r2SCAN+rVV10 run on atomic N adsorbed on bare tetragonal SrTiO3(001), SrO-ended, coverage 0.83 per nm² (remark: the real surface's reconstruction is left out; a bond of the surface opens) finished: shortest bond length between an N atom of the adsorbate and an Sr atom of the surface = 2.68 Å, shortest bond length between an N atom of the adsorbate and an Ti atom of the surface = 2.23 Å, shortest bond length between an N atom of the adsorbate and an O atom of the surface = 1.35 Å